formula	space group	experiment	theory	result
Li3CaMg2C3P3	P-3m1	-	DFT (PBEsol)	ρ 2.03 g cm⁻³; decomposition energy (negative if stable) 63 meV atom⁻¹; total DOS at the Fermi energy 0.27 per eV per atom
Nb3O12PbRbW	#160	-	r2SCAN meta-GGA	ρ 6.24 g cm⁻³; decomposition energy (negative if stable) 84 meV atom⁻¹; cohesive energy 6.13 eV per atom
FeH6Li4	#167	-	r²SCAN+rVV10	ρ 1.79 g cm⁻³; decomposition energy (negative if stable) -55 meV atom⁻¹; cohesive energy 2.72 eV per atom
Sc5Ta2B12	R-3m	-	r2SCAN meta-GGA	ρ 6.02 g cm⁻³; decomposition energy (negative if stable) 38 meV atom⁻¹; cohesive energy 6.68 eV per atom; total DOS at the Fermi energy 0.27 per eV per atom
BiPd4Te7	#146	-	r2SCAN meta-GGA	ρ 8.53 g cm⁻³; decomposition energy (negative if stable) 33 meV atom⁻¹; cohesive energy 3.18 eV per atom; total DOS at the Fermi energy 0.56 per eV per atom
Be2DyIr3	#191	-	r2SCAN meta-GGA	ρ 14.63 g cm⁻³; decomposition energy (negative if stable) 29 meV atom⁻¹; total DOS at the Fermi energy 0.55 per eV per atom
PSSc2	#123	-	r2SCAN meta-GGA	ρ 3.49 g cm⁻³; decomposition energy (negative if stable) 1 meV atom⁻¹; cohesive energy 5.55 eV per atom; total DOS at the Fermi energy 0.34 per eV per atom
GeLi2S3	#169	-	r2SCAN meta-GGA	ρ 2.49 g cm⁻³; decomposition energy (negative if stable) -20 meV atom⁻¹; cohesive energy 3.66 eV per atom
CoNi	#141	-	r2SCAN meta-GGA	ρ 9.20 g cm⁻³; decomposition energy (negative if stable) 17 meV atom⁻¹; cohesive energy 4.67 eV per atom; total DOS at the Fermi energy 0.76 per eV per atom
GeSe2	#164	GeSe2 (layered, α-GeS2 type, P21/c): density = 4.39 g/cm³; GeSe2 (phase not stated): cohesive energy = 3.14 eV per atom (heats of formation)	r²SCAN+rVV10	ρ 5.55 g cm⁻³; cohesive energy 3.33 eV per atom; total DOS at the Fermi energy 0.075 per eV per atom
Bi2O6Sr	#162	-	r²SCAN+rVV10	ρ 7.03 g cm⁻³; decomposition energy (negative if stable) 34 meV atom⁻¹; cohesive energy 4.23 eV per atom
B12MoNb3Zr2	#191	-	r2SCAN meta-GGA	ρ 6.69 g cm⁻³; decomposition energy (negative if stable) 41 meV atom⁻¹; cohesive energy 6.92 eV per atom; total DOS at the Fermi energy 0.30 per eV per atom
B12CaMg8O3	#156	-	r2SCAN meta-GGA	ρ 2.89 g cm⁻³; decomposition energy (negative if stable) 88 meV atom⁻¹; cohesive energy 4.97 eV per atom; total DOS at the Fermi energy 0.16 per eV per atom
In4MoSe10Ta4	#160	-	rev-vdW-DF2	ρ 7.77 g cm⁻³; decomposition energy (negative if stable) 11 meV atom⁻¹; total DOS at the Fermi energy 0.38 per eV per atom
BiHfRh	#62	-	r²SCAN+rVV10	ρ 13.03 g cm⁻³; decomposition energy (negative if stable) 291 meV atom⁻¹; cohesive energy 5.47 eV per atom; total DOS at the Fermi energy 0.34 per eV per atom
MgS3Sc2	#71	-	r²SCAN+rVV10	ρ 3.32 g cm⁻³; decomposition energy (negative if stable) 72 meV atom⁻¹; cohesive energy 5.18 eV per atom; total DOS at the Fermi energy 0.41 per eV per atom